Simulation summary

Crystal  Case  Functional  Remark  Result
Si0.5Ge0.5(100)-(2×1) with its dimer atoms each bearing one H  etch step (*Ge)(*Si)SiF2 + HF(g) + H2O(g) → (*Si)SiF3 + *GeH + H2O(g) (HF breaking the Si-Ge back bond, with H2O as the proton's relay; once the site has reacted with 1 HF), Si site with initial bonds d(Si–F) = 1.60 and 1.60 Å, d(Si–Si) = 2.35 Å, d(Si–Ge) = 2.38 Å, A_cell = 1.22 nm²  transition-state theory on ωB97M-V//r2SCAN+rVV10  r2SCAN+rVV10 missed its lab check on barriers; a lower path may exist; one random arrangement of the alloy  common logarithm of the elementary-step rate constant in s⁻¹ at 25 °C, referenced to the adsorbed state -9.8; common logarithm of the elementary-step rate constant in s⁻¹ at 250 °C, referenced to the adsorbed state -0.9; common logarithm of the elementary-step rate constant in s⁻¹ at 600 °C, referenced to the adsorbed state 3.8
otherwise H-covered Si(001)-2×1, strained by −1.5% in its plane  reaction Cl* + H* → HCl(g) (recombinative desorption) with one atom from each of two neighbouring top atoms that aren't dimerised (SiH-Cl and SiH-H), 2.29 nm² cell  transition-state theory on ωB97M-V//r2SCAN+rVV10  r2SCAN+rVV10 missed its lab check on barriers; a lower path may exist  lg(k/s⁻¹) at 400 °C -4.1; lg(k/s⁻¹) at 600 °C -0.1; lg(k/s⁻¹) at 800 °C 2.3; lg(k/s⁻¹) at 1000 °C 4.0
silanol-terminated SiO2(101) in the α-cristobalite structure, αOH = 4.9 OH/nm² (single silanols only)  reaction O-H* + MoCl5 → O-MoCl4* + HCl (first ligand exchange), surface supercell of 1.63 nm²  transition-state theory on HSE06-D3(BJ)//r2SCAN+rVV10 with a CCSD(T) cluster correction  r2SCAN+rVV10 missed its lab check on barriers  log k (base 10, s⁻¹) referenced to the adsorbed state, T = 400 °C 8.0